{"compound": "A15 V₃As", "system": "relaxed using the r2SCAN functional", "method": "HSE06", "remark": "this method found a gap on its coarse mesh, which may be false", "specific Sharvin conductance, (001) plane [×10¹⁵ S/m²]": 0.197, "specific Sharvin conductance, (110) plane [×10¹⁵ S/m²]": 0.207, "specific Sharvin conductance, (111) plane [×10¹⁵ S/m²]": 0.209}
{"compound": "missing oxygen atom in amorphous In-Ga-Zn oxide with In, Ga and Zn in the atomic ratio 1:2:1", "system": "Fermi level at the conduction band edge, relative to ½O₂", "method": "DD-PBE0", "remark": "a learned potential made the glass; not checked against measurements", "standard deviation across samples of the minimum formation energy plus long-range diffusion barrier, charge +2 [eV]": 0.33}